Calculated properties

aqueous cleavage of the Si-O bond of Si(OH)3-OSO2OH (a cluster model of SiO2 in sulfuric acid) by water (helped by H3PO4), 1 M etchant, 3 more waters treated explicitly, associative channel by PBE0-D3(BJ)/SMD//B3LYP-D4 (remark: this method missed its lab check) -> ΔG of the reactant complex vs. separated reactants (25 °C) -41.0 kJ mol⁻¹, ΔG_TS1 relative to the sum of the isolated reactants (Si–O bond making, T = 25 °C) 5.1 kJ mol⁻¹, ΔG of the adduct intermediate with respect to the separate reactants at 25 °C -13.3 kJ mol⁻¹, G_rel of transition state 2 (H transfer and Si–O bond rupture, 25 °C, zero at the isolated reactants) -12.4 kJ mol⁻¹, relative free energy of the product complex (PC) at 25 °C, with the sum of the isolated reactants set to zero -47.0 kJ mol⁻¹
Si(OSiH3)2(OH)-NHSiH3 + F⁻ reaction in water (Si–N cleavage, silicon oxynitride cluster model), 1 M etchant, 3 more waters treated explicitly, associative channel by ωB97M-V/SMD//B3LYP-D4 (remark: this method missed its lab check) -> ΔG of the reactant complex vs. separated reactants (25 °C) 22.6 kJ mol⁻¹, ΔG_TS1 relative to the sum of the isolated reactants (Si–F bond making, T = 25 °C) 34.9 kJ mol⁻¹, relative free energy ΔG of the adduct IM1 at 25 °C (separated reactants taken as zero) 21.8 kJ mol⁻¹, ΔG‡(TS2, H transfer) measured from the separated reactants at 25 °C 66.0 kJ mol⁻¹, ΔG(IM2) relative to isolated reactants (adduct, T = 25 °C) 58.2 kJ mol⁻¹, TS3 free energy referenced to the free reactants (H transfer, 25 °C) 59.2 kJ mol⁻¹
the aqueous cleavage of the Si-Ge bond of SiHF2-GeH3 (a cluster model of SiGe) by water, 3 further explicit waters, in pure water, associative path by r2SCAN-D4/SMD//B3LYP-D4 (remark: this method missed its lab check) -> ΔG of the reactant complex vs. separated reactants (25 °C) 20.0 kJ mol⁻¹, Gibbs free energy of the first transition state (Si-O bond formation and 2 H transfers) relative to the separated reactants at 25 °C 35.2 kJ mol⁻¹, ΔG of the adduct intermediate with respect to the separate reactants at 25 °C 19.0 kJ mol⁻¹, G(TS2) − ΣG(isolated reactants) for Si–Ge bond breaking with 2 H transfers at 25 °C 57.1 kJ mol⁻¹, relative free energy of the product complex (PC) at 25 °C, with the sum of the isolated reactants set to zero -91.1 kJ mol⁻¹
aqueous cleavage of the Si-B bond of SiH2(OH)-BH3⁻ (a cluster model of boron-doped silicon) by F⁻, 3 more waters included explicitly, 1 mol dm⁻³ etchant, proceeds directly with no adduct by r2SCAN-D4/SMD//B3LYP-D4 (remark: this method missed its lab check; continuum solvation is poor at so high a charge) -> ΔG of the reactant complex vs. separated reactants (25 °C) 19.0 kJ mol⁻¹, TS1 Gibbs energy minus the sum of the isolated reactant Gibbs energies (H transfer, T = 25 °C) 132.0 kJ mol⁻¹, free energy of the intermediate before bond cleavage with respect to the isolated reactants at 25 °C 64.0 kJ mol⁻¹, Gibbs energy of the second transition state relative to the separated reactants (Si-F forms and Si-B breaks, 25 °C) 80.6 kJ/mol, relative free energy of the product complex (PC) at 25 °C, with the sum of the isolated reactants set to zero -62.2 kJ mol⁻¹
aqueous cleavage of the Ge-O bond of Ge(OH)3-OSi(OH)3 (a cluster model of SiGe's oxide) by H2O2 (keeping its O-O bond), 1 M etchant, 3 more waters treated explicitly, associative channel by ωB97M-V/C-PCM//B3LYP-D4 (remark: this method missed its lab check) -> ΔG of the reactant complex vs. separated reactants (25 °C) 12.5 kJ mol⁻¹, Gibbs free energy of the first transition state (Ge-O bond formation and H transfer) relative to the separated reactants at 25 °C 51.6 kJ mol⁻¹, relative free energy ΔG of the adduct IM1 at 25 °C (separated reactants taken as zero) 51.0 kJ mol⁻¹, ΔG‡(TS2, H transfer) measured from the separated reactants at 25 °C 43.4 kJ mol⁻¹, ΔG(IM2) relative to isolated reactants (adduct, T = 25 °C) 40.1 kJ mol⁻¹, G(TS3, Ge-O breaking) − ΣG(isolated reactants) at 25 °C 49.4 kJ mol⁻¹
hydrolytic cleavage of the silicon–nitrogen bond of the SiCN model compound Si(NH2)3-N(CH3)SiH3 by H3O⁺ in aqueous acid, 1 M etchant, 3 more waters treated explicitly, associative channel by ωB97M-V/C-PCM//B3LYP-D4 (remark: this method missed its lab check) -> ΔG of the reactant complex vs. separated reactants (25 °C) -29.9 kJ mol⁻¹, ΔG_TS1 relative to the sum of the isolated reactants (Si–O bond making, T = 25 °C) -11.2 kJ mol⁻¹, relative free energy ΔG of the adduct IM1 at 25 °C (separated reactants taken as zero) -24.3 kJ mol⁻¹, ΔG‡(TS2, H transfer) measured from the separated reactants at 25 °C 7.9 kJ mol⁻¹, ΔG(IM2) relative to isolated reactants (adduct, T = 25 °C) -0.4 kJ mol⁻¹, Gibbs free energy of TS3 (2 H transfers) relative to the separated reactants at 25 °C 7.4 kJ mol⁻¹
neutral Si–N bond hydrolysis in Si(CH3)2(NH2)–NHSiH3 (SiCN cluster model) in water, pure water, 3 explicit water molecules added, direct reaction, no adduct formed by LC-ωPBE-D3(BJ)/SMD//B3LYP-D4 (remark: this method missed its lab check) -> ΔG of the reactant complex vs. separated reactants (25 °C) 15.3 kJ mol⁻¹, ΔG‡ relative to separated reactants (Si-O forming, Si-N breaking, H transfer, 25 °C) 116.6 kJ mol⁻¹, relative free energy of the product complex (PC) at 25 °C, with the sum of the isolated reactants set to zero -13.7 kJ mol⁻¹
reaction of HCl with YCl2(H2O)–OY(OH)2(H2O) (model compound for Y2O3) that cleaves the Y–O linkage in aqueous solution, 3 more waters included explicitly, 1 mol dm⁻³ etchant with its components already associated, metal first takes up the new ligand by r2SCAN-D4/SMD//B3LYP-D4 (remark: this method missed its lab check; includes the metal's uptake of water; the metal may hold too few waters; forms with a further bridge, which can be much lower, were left out) -> ΔG of the reactant complex vs. separated reactants (25 °C) -137.4 kJ mol⁻¹, ΔG_TS1 relative to the sum of the isolated reactants (Y–Cl bond making, T = 25 °C) -115.9 kJ mol⁻¹, ΔG for forming the first intermediate, with the bond unbroken and a new non-water ligand on the metal, from the separate reactants at 25 °C -141.3 kJ mol⁻¹, ΔG(TS2, 2 H transfers) vs. separated reactants at 25 °C -93.6 kJ mol⁻¹, free energy of intermediate 2, with the bond unbroken and a new non-aqua ligand on the metal centre, relative to the isolated reactants at 25 °C -87.1 kJ mol⁻¹, G(TS3, Y-O breaking) − ΣG(isolated reactants) at 25 °C -78.8 kJ mol⁻¹